Simulation summary

Formula; Space group; Case; Method; Remark; Result
hexagonal KHBr2 (11-20) surface; #194; 7.7 Å thick film; r2SCAN+rVV10; -; theoretical direct gap Eg,dir 5.125 eV
FrK2NbO4; I-42m; (100) surface, 16.2 Å film; hybrid DFT (HSE06); -; conduction band minimum below the vacuum level 1.93 eV
orthorhombic ordered Si0.5Ge0.25Sn0.25; #44; Sb(Sn) center, on 1 of 8 sublattice sites; r2SCAN+SOC; -; DOS within ~0.4 eV of EF 0.183 states/eV per atom
tetragonal Zn2Ni6N; #123; Hg(Zn) center, on 1 of 8 sublattice sites; HISS; -; DOS within ~0.4 eV of EF 0.385 states/eV per atom
orthorhombic FeSc3C4 (010) surface; #71; 10.8 Å thick film; DFT (r2SCAN); -; work function 4.05 eV
double perovskite BYNO (110) surface; -; 8.9 Å thick film; HSE06@PBE; -; VBM depth below vacuum 6.46 eV
Pd4Zn2SnGe; P4/mmm; Li substituting for Zn (8-fold site), 1 in 8; DFT (r2SCAN); -; "cell length a 4.353 Å; unit-cell parameter c 6.392 Å; ⟨dNN⟩ (dopant site, 8-fold coordination) 2.677 Å; volumetric strain based on volume per atom -0.856 %"
monoclinic Ag3CuSb4; #8; -; hybrid DFT (HSE06); doubtful: it includes the strain energy of another functional's geometry; formation energy referenced to the Cmcm phases of AgSb and CuSb 12.24 meV per atom
Be17Zr2; R-3m; neutral Be vacancy (10-fold site), 38-atom cell; v2-sregTM; -; DOS within ~0.4 eV of EF 0.187 states/eV per atom
K6Cd6OCl17; C2; -; DD-r2SCANH; -; "theoretical gap between the highest occupied and lowest unoccupied levels 4.465 eV; largest on-site spin moment 0.909 Bohr magnetons"
orthorhombic SrBaGe3; #63; -; DFT (PBEsol); -; mean atomic volume 27.5 Å3/atom
trigonal Nb4Ta2C3N3; #164; neutral C(i) center, 48 atoms per supercell; hybrid DFT (HSE06); -; DOS within ~0.4 eV of EF 0.243 states/eV per atom
La2Ag3GaAl4; P-4m2; Cd substituting for Ga, 1 in 4; DFT (PBEsol); -; substitution energy 0.54 eV
rhombohedral Ti3La4O12; #148; Mn(Ti) center (site 2 of 2), on 1 of 6 sublattice sites; BLYP; doubtful: differences from other cells or methods may come from unequal k-meshes, smearings or other settings; largest on-site spin moment 2.525 Bohr magnetons
monoclinic AlNbO4; C2/m; Hf substituting for Nb, 1 in 6; PET-OMat-S (machine-learned potential); -; substitution energy -0.91 eV
monoclinic ZnAu3Y3Mg2; #8; neutral Au(Mg) center, 27 atoms per supercell; DFT (PBEsol); doubtful: it relaxed to a cell whose proportions differ from the given one's by over 8%; DOS within ~0.4 eV of EF 0.708 states/eV per atom
orthorhombic Hf2Sr2PbBaS8; #38; -; hybrid DFT (HSE06); -; avg. distance from Pb to its 9 NNs 3.386 Å
monoclinic Ga2InAg3Se6; #12; -; DFT (r2SCAN); -; theoretical band gap 0.00 eV
monoclinic Sn2Pb3Se2Te3; #12; -; PBEsol+SOC; doubtful: it includes the strain energy of another functional's geometry; ΔEf -0.36 eV/atom
orthorhombic InBaP; #62; Se(P) center, on 1 of 8 sublattice sites; DFT-LDA; doubtful: it includes the strain energy of another functional's geometry; substitution energy -0.82 eV
rhombohedral ordered InP0.5As0.5; #146; -; DFT (r2SCAN); -; "cell length a 10.39 Å; unit-cell parameter c 12.72 Å"
monoclinic Cd3SSe2 (010) surface; #9; 6.4 Å thick film; MACE-MPA-0 (machine-learned potential); -; surface formation energy 0.32 J/m2
WMoVSe6; -; neutral Mo-on-Se antisite (next to 2 Mo and 1 W) in a sheet, 27-atom cell; DFT (r2SCAN); doubtful; "theoretical widest band gap in the vicinity of the Fermi level 0.370 eV; theoretical gap between the highest occupied and lowest unoccupied levels 0.370 eV"
orthorhombic Al2LuLaO6; #44; neutral Lu(La) center, 40-atom host supercell, chemical potentials taken from the elemental phases; SevenNet-0 (machine-learned potential); -; formation enthalpy 0.03 eV